We ran r2SCAN+D4 on a neutral vacancy on the Cd sublattice (next to 4 Se) in trigonal Mg<sub>2</sub>Cd<sub>2</sub>Se<sub>3</sub>Te (space group #156) (cell size N<sub>atoms</sub> = 32) (remark: doubtful: the moment doesn't fit the electron count, so bands are partly filled on this k-mesh) and found that its net spin magnetization integrated over the cell is 1.548 Bohr magnetons and its largest on-site spin moment is 0.241 Bohr magnetons.
When Mg substituting for Li (next to 2 Br and 4 Cl) in Li2ClBr (space group P4/mmm) (1 in 16) is calculated with DFT-PBEsol, the net spin magnetization integrated over the cell is 0.948 Bohr magnetons and the largest on-site spin moment is 0.183 Bohr magnetons.
When a neutral vacancy on the Si sublattice (site 1 of 2) in tetragonal GeSi<sub>5</sub>N<sub>8</sub> (space group #82) (cell size N<sub>atoms</sub> = 28) is calculated with DFT-r2SCAN, the net spin magnetization integrated over the cell is 4 Bohr magnetons and the largest on-site spin moment is 0.543 Bohr magnetons.
When a neutral vacancy on the B sublattice in tetragonal AlBAs<sub>2</sub> (space group #115) (cell size N<sub>atoms</sub> = 32) is calculated with PBE+D3(BJ) (remark: doubtful: the moment doesn't fit the electron count, so bands are partly filled on this k-mesh), the net spin magnetization integrated over the cell is 0.777 Bohr magnetons and the largest on-site spin moment is 0.099 Bohr magnetons.
When the neutral Cu interstitial in rhombohedral Mg<sub>2</sub>TiGeO<sub>6</sub> (space group #146) (cell size N<sub>atoms</sub> = 40) is calculated with mBJ, the net spin magnetization integrated over the cell is 1 Bohr magnetons and the largest on-site spin moment is 0.612 Bohr magnetons.
We ran PBEsol+D3(BJ) on substitutional C on the N site (site 1 of 2) in phenacite-type trigermanium tetranitride (6.25% C substitution) and found that its net spin magnetization integrated over the cell is 1 Bohr magnetons and its largest on-site spin moment is 0.375 Bohr magnetons.
We ran DFT-HSE06 on a neutral vacancy on the As sublattice in rhombohedral Al<sub>4</sub>PAsSb<sub>2</sub> (space group #160) (cell size N<sub>atoms</sub> = 32) (remark: doubtful) and found that its net spin magnetization integrated over the cell is 0.497 Bohr magnetons and its largest on-site spin moment is 0.047 Bohr magnetons.
We ran DFT-PBEsol on a neutral N vacancy in Si2N2O (space group Cmc21) (30-atom cell) and found that its net spin magnetization integrated over the cell is 1 Bohr magnetons and its largest on-site spin moment is 0.166 Bohr magnetons.